With transition-state theory on r2SCAN+rVV10 (no better than guessing on published processes), we obtain for the initial uptake of bis(ethylbenzene)molybdenum after the inhibitor 3-hexyne (100 Pa; a layer with a one-molecule gap in each cell wherever it stays) on bare TiN(100) vs. a-Al2O3, σ(OH) = 7.2 nm⁻² (10 Pa precursor partial pressure) (remark: this method missed its lab check on sticking probabilities; first steps on ideal surfaces, not a film's selectivity; one patch of a glass that a learned potential made; the slab has a lower form; this approach missed its lab check on selectivity; uptake on Al2O3 may be too low; uptake on TiN(100) is rough) a log10 of the uptake rate on TiN(100) over that on Al2O3 (150 °C) of 0.3.